Computed values

## threefold vacancy beside Al in HfO2 at Δμ(O) = −1.5 eV
r2SCAN (Freysoldt) results
E_rel (first electron): 1.06 eV
defect correlation energy U: 0.484 eV
binding energy: 1.21 eV

## 4-fold vacancy in ZrO2 (Δμ(O) = −1.85 eV)
HSE06 results
E_rel (first electron): 1.18 eV
optical ionization energy of the first trapped electron: 3.24 eV
defect correlation energy U: 0.373 eV
binding energy: 0.000 eV